Simulation summary

DFT (r2SCAN) gives LaMg2TaN4 in Pmn21 a pressure derivative of the highest mode frequency of 5.5 cm-1/GPa, a mode Grüneisen parameter γ of the highest optical phonon of 0.72, a lowest mode gamma of vibrations at 50 cm-1 or higher of -0.7 and a bulk modulus B of 110 GPa.